RPBE//r2SCAN+rVV10 run on bare a-InGaZnO4, reaction NH3 → NH2* + H* (dissociative adsorption), in-plane supercell area of 1.16 nm² (remark: r2SCAN+rVV10 missed its lab check on barriers; one patch of a glass that a learned potential made) finished: activation energy E_a measured from the adsorbed state = 0.90 eV, energy of the transition state with respect to the infinitely separated reactants = -0.20 eV, energy barrier in the reverse direction = 0.52 eV